Calculated properties

r2SCAN+rVV10 gives the etch step (*O)2SnF2 + HF(g) → (*O)SnF3···*OH (HF adding across the Sn-O back bond; once the site has reacted with 1 HF; Sn in place of the reacting Si atom; the site also has a dative bond to *OH) on (101) surface of α-cristobalite SiO2 with a single-silanol density of 4.9 nm⁻² (simulation cell of 1.63 nm²) a computed gap of the thin slab with its surface states (before the step) of 4.84 eV, a computed gap of the thin slab with its surface states (at the transition state) of 5.15 eV and a computed gap of the thin slab with its surface states (with the products adsorbed) of 5.40 eV.

r²SCAN gives an O atom (bonded to 1 In and 3 Zn; 3.28 Å from the defect) at an O vacancy (charge +2; the missing O was bonded to 1 In, 1 Ga and 2 Zn; nearest metals In at 2.2 Å, Ga at 2.4 Å, Zn at 2.4 Å, Zn at 2.5 Å and In at 3.6 Å) in amorphous InGaZnO4 quenched at 270 K/ps (remark: not checked against measurements; a learned potential made the glass; without the cell's charged background, about 0.2 eV higher per unit of positive charge; with the core hole its sign may differ) an initial-state O 1s binding-energy shift (relative to its element's mean in the defect-free film) of -0.11 eV and an initial-state O 1s binding-energy shift (relative to the same atom without the defect) of 0.09 eV.